DFT (r2SCAN) run on C14 MgCo2 in P63/mmc finished: volume dependence of the magnetic moment, ∂ln m/∂ln V = 0.63, bulk modulus of elasticity = 121 GPa
r2SCAN+U run on PbCo2(HPO3)3 in Cm finished: single-crystal elastic constant C44 = 17.1 GPa, single-crystal elastic constant C55 = 18.8 GPa, single-crystal elastic constant C66 = 56.7 GPa, single-crystal elastic constant C15 = 6.9 GPa, single-crystal elastic constant C25 = -3.5 GPa, single-crystal elastic constant C35 = 0.9 GPa
DFT (r2SCAN) run on Pd12Ag3Sb in P4/mmm finished: formation energy = -0.1 eV per atom
DFT (r2SCAN) run on BaCa(OH)2Cl2 in P3m1 finished: formation energy = -2.3 eV per atom
r2SCAN+rVV10 run on C10H6N4O5Zn in P-1 finished: average Bader charge of Zn = 1.38 e, average Bader charge of C = 0.57 e, average Bader charge of O = -1.26 e, average Bader charge of N = -0.85 e, average Bader charge of H = 0.44 e
DFT (r2SCAN) run on HgBeS2 in Pna21 finished: bulk/shear modulus ratio = 2.21, longitudinal sound velocity = 4.54 km/s, shear sound velocity = 2.41 km/s, average elastic wave velocity v_m = 2.70 km/s, Debye temperature (Θ_D) = 300 K, minimum lattice contribution to the thermal conductivity = 0.73 W/mK
DFT (r2SCAN) run on ScZrFeSi2 in C2/m finished: average Bader charge of Sc = 1.50 e, average Bader charge of Zr = 1.46 e, average Bader charge of Fe = -0.52 e, average Bader charge of Si = -1.22 e
r2SCAN+rVV10 run on GaAlS3 in Cmc21 finished: electron effective mass = 0.49 mₑ